Computed values

ScCrF5 (P21/c, No. 14) was studied in r2SCAN+U, where its avg. Bader vol. (Sc) equals 8.1 Å³, its avg. Bader vol. (Cr) equals 12.4 Å³ and its avg. Bader vol. (F) equals 16.2 Å³.
Within r²SCAN, Sr2Mg3Pd4 (Cmce, No. 64) is found to have a Sr-site Vzz of 1.52 ×10²¹ V/m², a ηQ(Sr) of 0.26, a size of the Sr NMR quadrupolar coupling CQ of 11.2 MHz and a position of the highest-frequency peak in the strontium NQR spectrum of 1.86 MHz.
Within r²SCAN, LiAgC2 (P-6m2, No. 187) is found to have a bulk modulus B of 44 GPa.
NbPt4Be3 (P4/mmm) was studied in r²SCAN, where its niobium 4d occupation number per atom equals 4.2, its EF-referenced center of mass of the occupied Nb 4d partial DOS equals -2.71 eV, its platinum 5d occupation number per atom equals 8.8 and its EF-referenced center of mass of the occupied Pt 5d partial DOS equals -4.51 eV.